Np<sub>2</sub>Rh<sub>3</sub>Pt<sub>3</sub> (Pmmm) was studied in DFT (r2SCAN), where its states at the Fermi level equals 1.02 per eV per atom. ordered NbSe<sub>1.5</sub>S<sub>0.5</sub> (P-6m2) was studied in r2SCAN+rVV10, where its states at the Fermi level equals 0.33 per eV per atom. Within DFT (r2SCAN), MnNi<sub>2</sub>Au (P4/mmm) is found to have a states at the Fermi level of 0.71 per eV per atom. Within DFT (r2SCAN), TiV<sub>2</sub>Co<sub>9</sub> (P4/mmm) is found to have a states at the Fermi level of 0.77 per eV per atom. Within DFT (r2SCAN), BaZnPb (P6<sub>3</sub>/mmc) is found to have a states at the Fermi level of 0.13 per eV per atom. FePd<sub>9</sub>Bi<sub>2</sub> (P4/mmm) was studied in DFT (r2SCAN), where its states at the Fermi level equals 0.44 per eV per atom. Within DFT (r2SCAN), TiAgAu<sub>2</sub> (P4/mmm) is found to have a states at the Fermi level of 0.53 per eV per atom. Within DFT (r2SCAN), PaSc3Tc3 (R3m) is found to have a states at the Fermi level of 0.87 per eV per atom. AgTaSe<sub>3</sub> (Cmcm) was studied in DFT (r2SCAN), where its states at the Fermi level equals 0.030 per eV per atom. Within DFT (r2SCAN), Pd<sub>21</sub>Sn<sub>2</sub>P<sub>6</sub> (Fm-3m) is found to have a states at the Fermi level of 0.21 per eV per atom. Within DFT (r2SCAN), Heusler Co<sub>2</sub>HfAl is found to have a states at the Fermi level of 0.23 per eV per atom. Ta<sub>3</sub>Pd<sub>2</sub>Pt<sub>2</sub> (Cmmm) was studied in DFT (r2SCAN), where its states at the Fermi level equals 0.54 per eV per atom. Y3Cu8Zn (R3m) was studied in DFT (r2SCAN), where its states at the Fermi level equals 0.62 per eV per atom. Ca<sub>2</sub>Au<sub>6</sub>Ga (P-3m1) was studied in DFT (r2SCAN), where its states at the Fermi level equals 0.40 per eV per atom. ScAg<sub>2</sub>Ga<sub>2</sub> (R-3m) was studied in DFT (r2SCAN), where its states at the Fermi level equals 0.31 per eV per atom. Within DFT (r2SCAN), D019 WIr3 (P63/mmc) is found to have a states at the Fermi level of 0.50 per eV per atom. CaMg<sub>2</sub>In<sub>9</sub> (P4/mmm) was studied in DFT (r2SCAN), where its states at the Fermi level equals 0.42 per eV per atom. Within DFT (r2SCAN), Zr<sub>8</sub>Fe<sub>2</sub>Zn (C2/m) is found to have a states at the Fermi level of 0.80 per eV per atom. In2CrF6 (C2/m) was studied in r2SCAN+U+rVV10, where its states at the Fermi level equals 0.046 per eV per atom. Within DFT (r2SCAN), LuAl (Pbcm) is found to have a states at the Fermi level of 0.71 per eV per atom. Pd<sub>2</sub>CuSi<sub>4</sub> (R-3m) was studied in DFT (r2SCAN), where its states at the Fermi level equals 0.31 per eV per atom. Within DFT (r2SCAN), FePd7Cu4 (P-3m1) is found to have a states at the Fermi level of 0.46 per eV per atom. Within DFT (r2SCAN), Sc<sub>2</sub>Rh<sub>3</sub>Au<sub>3</sub> (Pmmm) is found to have a states at the Fermi level of 0.84 per eV per atom. UMnGa<sub>5</sub> (P4/mmm) was studied in DFT (r2SCAN), where its states at the Fermi level equals 0.40 per eV per atom. Within DFT (r2SCAN), Sr<sub>2</sub>CaPd<sub>6</sub>Pt<sub>3</sub> (R-3m) is found to have a states at the Fermi level of 0.82 per eV per atom. TiPd<sub>8</sub> (I4/mmm) was studied in DFT (r2SCAN), where its states at the Fermi level equals 0.90 per eV per atom. Sc<sub>5</sub>Pt<sub>4</sub>Si<sub>6</sub> (Immm) was studied in DFT (r2SCAN), where its states at the Fermi level equals 0.27 per eV per atom. Within DFT (r2SCAN), AuSnSe<sub>2</sub> (R-3m) is found to have a states at the Fermi level of 0.21 per eV per atom. Within DFT (r2SCAN), Nb<sub>6</sub>Si<sub>5</sub> (Ibam) is found to have a states at the Fermi level of 0.51 per eV per atom. Co<sub>2</sub>FeSi (P4/mmm) was studied in DFT (r2SCAN), where its states at the Fermi level equals 0.25 per eV per atom. Pt<sub>3</sub>Bi<sub>2</sub>Te<sub>2</sub> (C2/m) was studied in DFT (r2SCAN), where its states at the Fermi level equals 0.51 per eV per atom. Within DFT (r2SCAN), beta-PaH3 (Pm-3n) is found to have a states at the Fermi level of 0.78 per eV per atom.